{"formula": "Ti2AgAu5", "sg": "Cmmm", "xc": "PBEsol+DMFT", "largest long-lived d-shell local moment in the paramagnetic state [μB]": 0.436, "largest instantaneous d-electron local moment [μB]": 1.713, "mass enhancement m*/m": 1.300}